DFT results

| Compound | Space group | Case | Method | Remark | Result |
|---|---|---|---|---|---|
| 4H-silicon carbide | - | Cu on the Si site, on the hexagonal site of Si, net spin 1 μB at charge -2 and 0 μB at charge -3 | HISS + one-dimensional multiphonon theory with HSE06 coupling | such values missed their lab check badly, and real capture can be far faster | electron trapping cross-section at 300 K, direct multiphonon mechanism, trap charge -2 before capture 6.7e-20 cm² |
| gas-phase reaction GaH2 → GaH + H | - | - | a collision-limit estimate on PBE0-D3(BJ) | not checked against measurements | log10 of an upper bound on the high-pressure rate constant in s⁻¹ at 200 °C -3.3; log10 of an upper bound on the high-pressure rate constant in s⁻¹ at 300 °C 0.0; log10 of an upper bound on the high-pressure rate constant in s⁻¹ at 400 °C 2.3 |
| a-GaF3 | - | reaction Ga* + 3 F* + 2 Hhfac(g) → Ga vacancy + GaF(hfac)2(g) + 2 HF(g) at a top Ga atom (originally bonded to 5 F), 1.39 nm² cell | rev-vdW-DF2//r2SCAN+rVV10 | r2SCAN+rVV10 missed its lab check on which materials etch; one site of one small amorphous model | energy change of the overall reaction per etched atom 1.67 eV |
| gaseous MoMeF2⁻ | - | quintet, anion of: difluoro(methyl)molybdenum | ωB97M-V//ωB97X-D3(BJ) | - | ΔE_elec(triplet − quintet) 0.23 eV |
| Ru(PhEt)(chd) adsorbed on Ru(0001) precovered with 3.8 NH per nm² | - | 1.59 nm² cell, PhEt: ethylbenzene, chd: 1,3-cyclohexadiene | rev-vdW-DF2 | this method missed its lab check on clean surfaces | binding energy to the surface (negative if bound) -1.31 eV; adsorption energy difference from the bare surface (positive if weaker) 0.63 eV |
| amorphous InGaZnO4 cooled from the melt at 3 K/ps | - | Ga atom (bonded to 4 O; 2.28 Å from the defect) at interstitial H (charge -1; as a hydroxyl; nearest metals Ga at 2.3 Å, Ga at 2.5 Å, In at 2.7 Å, In at 2.9 Å and Ga at 2.9 Å) | LAK on r2SCAN geometries | such values missed their lab check; a learned potential made the glass; it may ionize in a larger cell; metals trap two of the electrons, and in HSE06 such forms are almost never as stable as charge +1; includes a lasting rearrangement of the glass | ⁷¹Ga quadrupolar coupling constant C_Q -21.2 MHz |
| the gas-phase reaction SnMe3(NHiPr) → SnMe3(NH2) + propene | - | - | PBE0-D3(BJ) | not checked against measurements | single-step enthalpy barrier at 298 K 253.4 kJ mol⁻¹; ΔS^‡ for one step at 298 K, 1 bar -4 J/(mol K) |
| amorphous Ga2O3 | - | O atom (neighbours Ga at 1.80 Å (which has 4 O), Ga at 1.87 Å (4 O), Ga at 1.93 Å (4 O); 2.11 Å from the defect) at an O vacancy holding one H (charge -1; as H on metal; the missing O was bonded to 3 Ga; nearest metals Ga at 1.6 Å, Ga at 1.9 Å, Ga at 2.4 Å, Ga at 3.2 Å and Ga at 3.5 Å) | r2SCAN meta-GGA | not checked against measurements; a learned potential made the glass; metals trap two of the electrons, and in HSE06 such forms are almost never as stable as charge +1; without the cell's charged background, about 0.2 eV higher per unit of positive charge; with the core hole its sign may differ | O 1s BE shift (initial state only) vs. mean O BE of the defect-free film 0.08 eV; change in the atom's initial-state O 1s binding energy on introducing the defect 0.71 eV |
| gas-phase DEA reaction AlH(CF3) + e⁻ → Al(CF3)⁻ + H | - | - | CCSD(T)//ωB97X-D3(BJ) | not checked against measurements | thermochemical threshold Eth(0 K) 1.15 eV |
| disilicon dinitride oxide | No. 36 | B in an interstitial position | DD-RSH-CAM | a lower state may be missing; the host's gap may be too wide; this method missed its lab check | (0/-) acceptor level above the valence band 4.28 eV; (0/-) acceptor level below the conduction band 3.82 eV; (-/2-) double acceptor level above the valence band 6.33 eV; (-/2-) double acceptor level below the conduction band 1.78 eV |
| borophosphosilicate glass (Si28B6P4O75, B:P:Si = 3:2:14) | - | reaction P-O + H2O → P-OH + H-O of one molecule with one P-O bond, lowest found in a search over such bonds | r2SCAN on r2SCAN+rVV10 geometries | the same calculation in r2SCAN+rVV10 missed its lab check on reaction energies; the glass is a bond-switching model | ΔEr with respect to the isolated gas molecule and the empty glass host (exothermic if < 0) -0.59 eV |
| TiN(111), with a full layer of NH in the places of the next N | - | RuO4 adsorbed, 0.93 nm² cell | r2SCAN+rVV10 | a structure isn't fully relaxed; includes a rearrangement of the surface | nearest-neighbor distance from the molecule's O to surface Ti 1.92 Å; nearest-neighbor distance from the molecule's O to surface H 2.17 Å; maximum relative elongation of the molecule's Ru–O bonds on adsorption 11 %; total Bader charge of the adsorbed molecule -1.43 e |
| reaction Ir(MeCp)(cod)(g) + 9/2 CH3CH2OH(g) → Ir(s) + 9/2 CH3CHO(g) + 7 C2H4(g) | - | cod: 1,5-cyclooctadiene | CCSD(T) with measured sublimation enthalpies | - | change in enthalpy on reaction, ΔH, at 298 K 5.41 eV |
| amorphous 1:2:1 indium-gallium-zinc oxide | - | O atom (bonded to 2 Ga and 1 Zn; 2.91 Å from the defect) at an O vacancy holding one H (charge -1; as H on metal; the missing O was bonded to 1 Ga and 3 Zn; nearest metals Zn at 1.7 Å, Zn at 1.8 Å, Zn at 2.3 Å, Ga at 2.8 Å and In at 3.5 Å) | HSE06 on r2SCAN geometries | such values missed their lab check; a learned potential made the glass; metals trap two of the electrons, and in HSE06 such forms are almost never as stable as charge +1 | ¹⁷O quadrupolar coupling constant C_Q 5.38 MHz |
| Sb single atom on suspended monolayer h-BN with a single V_B defect | - | - | rev-vdW-DF2 on r2SCAN+rVV10 geometries | the same calculation in r2SCAN+rVV10 missed its lab check; the top is a crossing of two electronic states | ETS (through-sheet penetration, free atom = 0) -2.18 eV; energy relative to an adatom on the pristine sheet at the transition state for passing through -2.01 eV |
| a-InGaO (In:Ga = 1:1) | - | Ga atom (bonded to 4 O at 1.81 to 1.89 Å) (the lower in coupling of 2 such), defect-free, quenched sample 2 | r2SCAN meta-GGA | such values missed their lab check; a learned potential made the glass | ⁷¹Ga quadrupolar coupling constant C_Q -26.0 MHz; EFG asymmetry parameter η 0.62 |
| Co(CO)(ads) → Co(ads) + CO(ads) on Co(0001) | - | - | r2SCAN+rVV10//rev-vdW-DF2 | the same calculation in rev-vdW-DF2 missed its lab check | transition-state energy relative to the adsorbed reactant 0.04 eV |
| cubic gallium arsenide | - | Ga monovacancy adjacent to O on the As site, charge -1, spin 1/2, about Cs symmetry, nucleus: As with 3 Ga at 2.43 to 2.47 Å, with the most spin, mean of 2 alike | PBEsol on HSE06 geometries | the isotropic part lacks core polarization; in a test radical the isotropic part was over 25% off the all-electron value | isotropic part of the ⁷⁵As hyperfine interaction 284 MHz; axial hyperfine interaction parameter b for ⁷⁵As (where A∥ = a + 2b) 61.8 MHz |
| rutile TiO2 with 1 Al for Ti and 1 interstitial H in 8 formula units | - | lowest arrangement found, (110) film at -2% biaxial strain, space group P1, the ideal rutile cell's axes a ≤ b, single domain at 0 K and fixed strain | DFT (PBEsol) | the same calculation in r2SCAN+rVV10 missed its lab check; the cell is polar, so this may be a frozen ferroelectric's response; undoped rutile TiO2 comes out much too soft | directionally averaged static relative permittivity εr 54.2; static εr perpendicular to the film surface 59.1; a-axis static dielectric constant 47.2; total (electronic + ionic) dielectric constant along b 56.4; static dielectric tensor component εcc 59.0 |
| anatase-type TiO2 doped with 1 Ti-site Sr and 2 O-site F per 16 formula units | - | lowest arrangement found, stress-free, space group P-4m2, the ideal anatase cell's axes a ≤ b, single domain at 0 K and fixed strain | DFT (PBEsol) | the same calculation in r2SCAN+rVV10 missed its lab check | secant permittivity along b between ±1 MV/cm 51.6; field-induced polarization along b at 1 MV/cm 4.48 μC/cm2; energy storage density at 1 MV/cm along b 2.23 J/cm³ |
| InGaZnO4 (R3m) containing 1.4×10²¹ cm⁻³ of Ta_Ga defects (11.1% of Ga sites) | - | crystal with Ga and Zn in separate layers, periodic array of neutral dopants, at the undoped r2SCAN lattice, no spin-orbit coupling | TASK on r2SCAN geometries | the same calculation in HSE06 missed its lab check | calculated doping-induced band gap change between the host-like band edges 0.023 eV |
| Si3N4 on the polar faces of Al0.25Ga0.75N | - | Al dangling bond (backed by three N) (charge 0; spin moment 1 μB; 0.7 Å into the Al0.25Ga0.75N from the interface at the metal face (0001) of Al0.25Ga0.75N; nearest its centre are Al at 0.0 Å, N at 1.9 Å and N at 1.9 Å) in a stack | PBEsol on HSE06 geometries | atoms' shifts narrowly missed their lab check; one small model of the interface | mean initial-state Ga 2p core-electron binding energy shift (ΔCEBE) induced by the defect on 4 atoms lying 3.2 Å from its centre 0.01 eV; initial-state shift in the 2p binding energy of one aluminum atom caused by the defect centered 3.2 Å away 0.02 eV; initial-state shift in the 2p binding energy of one gallium atom caused by the defect centered 3.3 Å away 0.00 eV; initial-state shift in the 1s binding energy of one nitrogen atom caused by the defect centered 3.6 Å away -0.03 eV |
| Cl-passivated Si(100)-2×1 with each dimer atom bonded to one Cl | - | aniline adsorbed, 1.18 nm² cell | optB88-vdW//r2SCAN+rVV10 | not checked against measurements | energy change on adsorption of the intact molecule (negative if bound) -0.50 eV |
| gaseous TiF3(NH2) | - | name: amidotrifluorotitanium | ωB97X-D3(BJ) | - | distance from central Ti to ligand F 1.756 Å; distance between the titanium and nitrogen atoms 1.854 Å; smallest F–Ti–F valence angle 108 degrees; largest F–Ti–F bond angle 115 degrees; smallest F–Ti–N bond angle 107 degrees; largest ∠F–Ti–N 111 degrees |
| an isolated pair of neutral Ne and Bi atoms | - | lowest electronic state found, positive if the Bi end is positive | scalar-relativistic r2SCAN | - | dipole moment function μ(R) at R = 0.6 Å 2.53 D; dipole moment function μ(R) at R = 0.7 Å 1.86 D; dipole moment function μ(R) at R = 0.8 Å -2.30 D; dipole moment function μ(R) at R = 0.9 Å -3.17 D; dipole moment function μ(R) at R = 1 Å -4.72 D; dipole moment function μ(R) at R = 1.1 Å -4.13 D |
| the reaction CH3CH* → CH3* + CH* on Pt(111) | - | - | harmonic transition-state theory on r2SCAN+rVV10//rev-vdW-DF2 | the same calculation in rev-vdW-DF2 missed its lab check on barriers | log₁₀ of the forward rate constant kf (s⁻¹) at 200 °C 1.4; log₁₀ of the forward rate constant kf (s⁻¹) at 300 °C 3.4; log₁₀ of the forward rate constant kf (s⁻¹) at 400 °C 4.9; log10 kb (s⁻¹ per site, unit coverages) at 300 °C -2.2 |
| aqueous cleavage of the Si-Si bond of Si(OSiH3)3-SiH3 (a cluster model of silicon under its native oxide) by F⁻ | - | 3 further explicit waters, etchant at 1 mol/L, associative path | ωB97M-V/C-PCM//B3LYP-D4 | this method missed its lab check | activation free energy at 25 °C (largest rise from the reactants or any earlier minimum) 65.0 kJ mol⁻¹; base-10 logarithm of the per-bond Eyring rate in s⁻¹ at 25 °C and an etchant concentration of 1 mol L⁻¹ 1.4 |
| SiMe2(NMe2)2 adsorbed on hydroxylated bixbyite Y2O3(111), with 3.1 bridging OH per nm² | - | coverage 0.52 per nm², intact | HSE06-D3//r2SCAN+rVV10 | not checked against measurements | ΔE_ads (negative means binding) -1.19 eV |
| CH3C(a) → CH3(a) + C(a), HfN(100), Hf/N termination | - | - | harmonic transition-state theory on RPBE//rev-vdW-DF2 | the program warned about an electronic state | log₁₀ of the forward rate constant kf (s⁻¹) at 200 °C -0.8; log₁₀ of the forward rate constant kf (s⁻¹) at 300 °C 1.7; log₁₀ of the forward rate constant kf (s⁻¹) at 400 °C 3.5; log10 kb (s⁻¹ per site, unit coverages) at 300 °C -3.3 |
| amorphous 3:1:2 indium-gallium-zinc oxide | - | O atom (neighbours Ga at 1.87 Å (which has 4 O), Zn at 2.19 Å (4 O), In at 2.31 Å (5 O), In at 2.35 Å (5 O); 2.79 Å from the defect) at an O vacancy (charge +2; the missing O was bonded to 3 In and 1 Zn; nearest metals In at 2.4 Å, In at 2.4 Å, In at 2.4 Å, Zn at 2.9 Å and In at 3.2 Å) | r2SCAN meta-GGA | not checked against measurements; a learned potential made the glass; without the cell's charged background, about 0.2 eV higher per unit of positive charge; with the core hole its sign may differ | O 1s BE shift (initial state only) vs. mean O BE of the defect-free film 0.48 eV; change in the atom's initial-state O 1s binding energy on introducing the defect 0.82 eV |
| single CH4 molecule on free-standing 1L h-BN with a triangular N-centred four-atom vacancy whose 6 edge atoms are replaced by O | - | in its physisorption well | HSE06-D3(BJ) on r2SCAN+rVV10 geometries | - | calculated Γ-point energy gap Eg in a supercell with 68 sheet atoms 5.84 eV |
| zinc-blende GeSi | - | Na on the Ge site | HSE06 hybrid DFT | - | shortest Na–Si bond length, q = -1 2.72 Å; off-center displacement of Na (charge state -1) 1.22 Å; shortest Na–Si bond length, q = -2 2.69 Å; off-center displacement of Na (charge state -2) 1.18 Å |